Calculated properties

r2SCAN gives an In atom (neighbours O at 2.12, 2.21, 2.22, 2.25 and 2.46 Å; H at 1.79 Å; nearest metal Ga at 3.09 Å; 1.79 Å from the defect) at an O vacancy holding two H (charge 0; as two H on metals; the missing O was bonded to 2 In, 1 Ga and 1 Zn; nearest metals Ga at 1.8 Å, In at 2.2 Å, In at 2.3 Å, Zn at 2.3 Å and In at 3.6 Å) in amorphous InGaZnO$_4$ quenched at 270 K/ps (remark: not checked against measurements; a learned potential made the glass; with the core hole its sign may differ) an initial-state In 1s binding-energy shift (relative to its element's mean in the defect-free film) of -0.34 eV and an initial-state In 1s binding-energy shift (relative to the same atom without the defect) of -0.24 eV.
HSE06 gives the complex formed by an Al-for-Si substitution and a N-for-O substitution in alpha-quartz silica (charge 0, spin 1, about C1 symmetry) (remark: such values missed their lab check; not corrected for spin contamination; values under 150 MHz may be the supercell's) a zero-field splitting D (spin-spin part only) of 50011 MHz and a size of the zero-field splitting E (spin-spin part only) of 57 MHz.
rev-vdW-DF2//r2SCAN+rVV10 gives the reaction RuO4 → RuO3* + O* at a full inhibitor layer of acetic acid (bound by AcOH → C2H3O2* + ½ H2; 7.6 per nm²), less one molecule per cell, on pristine Ru(0001) (1.57 nm² cell) (remark: not checked against measurements; its electronic state is in doubt) an activation barrier (from the adsorbed state) of 0.70 eV.
a mean-field microkinetic model on r2SCAN+rVV10//rev-vdW-DF2 (worse than guessing on published processes) gives thermally driven ALD of molybdenum on Mo(110) with [Mo(η5-C5H5)(CO)2(NO)] in the first half-cycle and H$_2$O in the second (doses: 10 Pa for 2 s then 100 Pa for 10 s, with 5 s purges) (remark: this model missed its lab check; the model has no sink for the precursor's carbon, so any that stays limits growth; saturation is unsure, as dense layers rebuild the surface; no growth of Mo, with solid C favoured; that may be false, as this functional puts deposition too far uphill) a net Mo growth per cycle (100 °C) of 0.00 atoms/nm² and a net Mo growth per cycle (200 °C) of 0.00 atoms/nm².
r2SCAN+rVV10 predicts that Si(100)-(2×1) passivated with one H per dimer atom, in which 3.4 H/nm² have been swapped for F (1.18 nm² cell) (remark: this method missed its lab check on level shifts) has a highest occupied level of the slab's upper half (relative to vacuum) of -5.95 eV and a lowest unoccupied level of the slab's upper half (relative to vacuum) of -4.61 eV.
transition-state theory on r2SCAN+rVV10 predicts that the reaction N-H* + Hf(NO3)4 → N-Hf(NO3)3* + HNO3 at a full inhibitor layer of acetylacetone (enol) (bound by Hacac + NH2* → C5H7O2* + NH3; 3.4 per nm²), less one molecule per cell, on non-crystalline Si$_3$N$_4$ with 4.3 surface NH$_2$ and 4.3 surface NH per square nanometer (1.16 nm² cell, gas at 10 Pa) (remark: not checked against measurements; from a constrained structure, not a true saddle; its edge-sharing tetrahedra may be unusually reactive; one patch of a glass that a learned potential made; the slab has a lower form; the true top may be higher; with estimated vibrations) has a log10 of the net rate per site in s⁻¹, ignoring competing reactions (150 °C) of -18.6, a log10 of the net rate per site in s⁻¹, ignoring competing reactions (250 °C) of -13.3 and a log10 of the net rate per site in s⁻¹, ignoring competing reactions (350 °C) of -11.7.
scalar-relativistic Hartree-Fock predicts that an isolated pair of neutral Zn and Y atoms (lowest electronic state found, relative to the separate atoms) (remark: not checked against measurements) has an interaction energy (1.2 Å apart) of 58.20 eV, an interaction energy (1.3 Å apart) of 39.94 eV, an interaction energy (1.4 Å apart) of 27.81 eV, an interaction energy (1.5 Å apart) of 19.71 eV, an interaction energy (1.6 Å apart) of 14.21 eV and an interaction energy (1.8 Å apart) of 7.649 eV.
HISS predicts that a Sn-for-Hf substitution in monoclinic hafnium oxide (space group P2$_1$/c) (net spin 1 μB at charge +1 and 0 μB at charge 0) (remark: the host also self-traps holes; such values missed their lab check) has a vertical photoionization energy (hole release from charge +1) of 2.10 eV.